{"compound": "CuVO3", "space_group": "Pnma", "method": "r2SCAN+U", "modulus of rigidity [GPa]": 27, "Young modulus [GPa]": 68}
{"compound": "CHgTa₂", "space_group": "P-3m1", "method": "r2SCAN", "modulus of rigidity [GPa]": 80, "Young modulus [GPa]": 210}